rev-vdW-DF2//r²SCAN+rVV10 gives the removal of one surface atom as SiH4(g) on 4H-SiC(000-1), with one H on each top C atom, after adsorbing 8.1 H per nm² (0.98 nm² cell) (remark: not checked against measurements; a rebuilt layer, which a real surface needn't reach; an upper bound; not fully relaxed; on the hexagonally stacked one of this polytype's two terraces) a lowest removal energy found among the sites, with any ligands supplied by the surface of 4.08 eV.

r²SCAN on HSE06 geometries predicts that a nearest-neighbor Cd$_{\mathrm{Ga}}$–Ca$_{\mathrm{Ga}}$ pair in GaN (charge +1, spin 3/2, about C1 symmetry, nucleus: Ga with 4 N at 1.91 to 1.95 Å, 4.09 Å from the atom with the most spin) (remark: a state with opposed spins is lower; the ground state is unsure; the isotropic part lacks core polarization; in a test radical the isotropic part was over 25% off the all-electron value) has a gallium-69 contact hyperfine constant of -34.1 MHz and a dipolar hyperfine coupling T(⁶⁹Ga) (A∥ = A$_{iso}$ + 2T) of 0.55 MHz.

r²SCAN-D4/SMD//B3LYP-D4 predicts that the aqueous cleavage of the Ge-Ge bond of GeH2(OH)-GeH3 (a cluster model of germanium) by HF2⁻ with NH4⁺ (3 further explicit waters, etchant at 1 mol/L, its parts already together, direct path with no adduct) (remark: this method missed its lab check; ωB97M-V's barriers for Ge and SiGe are far above those from measured etch rates) has an overall free-energy barrier ΔG‡ (25 °C, largest climb from the reactants or any earlier minimum) of 127.2 kJ/mol and a log10 of the per-bond transition state theory rate in s⁻¹ at 25 °C with 1 M preformed etchant complex of -9.5.

RPBE//rev-vdW-DF2 predicts that the SiH$_{2}$I$_{2}$* → SiH$_{2}$I* + I* step on Si-terminated t-WSi$_{2}$(112) at a CO precoverage of 9.6 nm⁻² (1.24 nm² cell) (remark: the layer has a lower arrangement that the search missed; the barrier may be too high, as the path starts above the reactants' lowest state; the surface itself rearranges; counts from the reactant's rearranged layer; the top may be too high, as its layer is in a higher form than the reactant's; the search may have missed a lower arrangement of the layer; may include a further rebuilding of the surface; the layer is metastable; only an estimate, as no saddle converged) has an E$_{TS}$ relative to the gas-phase reactant of 1.97 eV.

r²SCAN on r²SCAN+rVV10 geometries gives a surface Si atom (bonded to 6 Ni, and to Nb of the adsorbate; 1.5 Å below the adsorbate-free surface's top heavy atom) beside reacted NbCl5 (split into Cl3Nb (on Ni and Si), Cl (on Si) and Cl (on Ni and Si)) on clean NiSi(010) surface (indexed in Pnma with b as the shortest axis) (coverage 0.89 per nm²) (remark: the thin slab distorts; the surface is metastable, as it has a lower form; other products may be lower) a net Bader charge of the silicon atom in the ground state of 0.29 e and a q$_{Bader}$(Si) with the core hole (hole charge included) of -0.45 e.

HSE06 on r²SCAN geometries predicts that an In atom (bonded to 5 O; to 6 O without the defect; 2.36 Å from the defect) at an O vacancy (charge +2; the missing O was bonded to 1 In, 2 Ga and 1 Zn; nearest metals In at 2.4 Å, Ga at 2.5 Å, Zn at 2.7 Å, Ga at 2.8 Å and Zn at 3.2 Å) in amorphous In-Ga-Zn-O (In:Ga:Zn = 1:4:1) (remark: such values missed their lab check, which had only other elements; a learned potential made the glass; includes a lasting rearrangement of the glass) has a C_Q(¹¹⁵In) of -391 MHz.

PBEsol gives C grain-boundary diffusion in fcc Ag along the Σ5 (210)[001] symmetric tilt boundary (remark: the same calculation in r2SCAN missed its lab check) a C_i migration barrier, [001] direction of 0.33 eV and a C_i migration barrier, [1$\bar{2}$0] direction of 0.48 eV.

r²SCAN+rVV10 gives the reaction CH3* → CH2* + H* (decomposition of an adsorbed fragment; the group's H moves to a surface N atom that is three or more bonds from its site, and its C atom bonds to a surface In atom that is two bonds from its site) at two bonded surface atoms (In-CH3 and N-H) on otherwise bare InN(10$\bar{1}$0) (1.61 nm² cell) a ZPE correction to the reaction energy of 0.00 eV.

r²SCAN+rVV10 predicts that the reaction O-Ti(OiPr)3* + H2O → O-Ti(OH)(OiPr)2* + iPrOH (co-reactant's ligand exchange; following O-H* + Ti(OiPr)4 → O-Ti(OiPr)3* + iPrOH; the grafted Ti is bonded to two O and one OH of the surface) on hydroxylated m-ZrO$_{2}$(001) surface with 7.5 nm⁻² of bridging OH (1.07 nm² cell) has a calculated electronic gap of the thin slab model with its surface states prior to the reaction step of 4.06 eV, a calculated thin-slab E$_{g}$ at the TS including surface states of 3.37 eV and a calculated band gap of the thin slab after the reaction step (surface states included, any gas-phase product removed) of 4.03 eV.

PBEsol ΔSCF on r²SCAN+rVV10 geometries predicts that an F atom (in C5H2F6O2; bonded to C; F-C 1.33 Å; one of 3 alike) of reacted hexafluoroacetylacetone (enol) (inserted into a surface Si-Si bond) on Si(100)-(2×1) with two F atoms per dimer, one at each end (coverage 0.85 per nm²) (remark: not checked against measurements; other products may be lower) has a ΔE$_{B}$(F 1s) vs. F bonded to C in gas-phase Hhfac, mean of 3 alike atoms of -0.88 eV.

optB88-vdW on rev-vdW-DF2 geometries predicts that an ordered monolayer of the thiol C10H5F17S (R-SH → RS* + H*, R = 1H,1H,2H,2H-perfluorodecyl, H* on a surface anion) on pristine AlN(10$\bar{1}$0) (2.59 molecules per nm², 2 per cell) (remark: this kind of calculation missed its lab check; such changes were mostly too negative; a packing with broken molecules is lower, so the layer may not last) has a vacuum level shift ΔE$_{vac}$ on coating, excluding band bending of -0.04 eV.

HSE06 predicts that a Ge dangling bond (backed by three O) with added H near the interface of GeO2 on Ge(110) (2.0 Å into the amorphous GeO2 from interface 2) (remark: one site in one model; shallow levels aren't counted; a lower structure may be missing) has a defect charge stable across the Ge bandgap of 0.00 e.

binary-encounter-Bethe (BEB) theory on G0W0 levels//ωB97X-D3(BJ) predicts that gaseous SiI(OMe)2 (name: iododimethoxosilicon) (remark: not checked against measurements) has an electron-impact ionisation rate coefficient for Maxwellian electrons at kT = 2 eV of 7.1e-16 m³/s, an electron-impact ionisation rate coefficient for Maxwellian electrons at kT = 3 eV of 5e-15 m³/s, an electron-impact ionisation rate coefficient for Maxwellian electrons at kT = 5 eV of 2.9e-14 m³/s and an electron-impact ionisation rate coefficient for Maxwellian electrons at kT = 10 eV of 1.3e-13 m³/s.

PBE0-D3(BJ)//ωB97X-D3(BJ) predicts that the gas-phase protolysis TaI5 + H2O2 → Ta(OOH)I4 + HI (remark: the same calculation in ωB97M-V missed its lab check on activation energies) has an enthalpy of the singlet transition state relative to the separated reactants at 298 K of 21.6 kJ/mol.

ωB97M-V/C-PCM//B3LYP-D4 predicts that the aqueous cleavage of the Si-O bond of Si(OH)3-OSi(OH)3 (a cluster model of SiO2) by HF (1 further explicit water, etchant at 1 mol/L, associative path) (remark: this method missed its lab check) has an overall free-energy barrier ΔG‡ (25 °C, largest climb from the reactants or any earlier minimum) of 72.6 kJ/mol and a log10 of the reaction rate per bond in 1/s from the Eyring equation at 25 °C with 1 M etchant of 0.1.

HSE06 gives a nearest-neighbor Zr$_{\mathrm{La}}$–Hf$_{\mathrm{La}}$ pair in A-La$_{2}$O$_{3}$ (in its lowest form at each charge) (remark: the supercell may bias an open shell's anisotropy; not checked against measurements) a (0/-1) charge transition level above the VBM at -1.5% hydrostatic volume change of 4.977 eV, a (0/-1) charge transition level above the VBM at +1.5% hydrostatic volume change of 5.052 eV, a (0/-1) charge transition level above the VBM at -2% biaxial strain in the (001) plane of 5.001 eV, a (0/-1) charge transition level above the VBM at +2% biaxial strain in the (001) plane of 4.900 eV, a thermodynamic transition level (0/-1) relative to the valence band maximum, uniaxial stress along [100] giving -1% strain, energetically preferred orientation of 4.979 eV and a thermodynamic transition level (0/-1) relative to the valence band maximum, uniaxial stress along [100] giving +1% strain, energetically preferred orientation of 4.985 eV.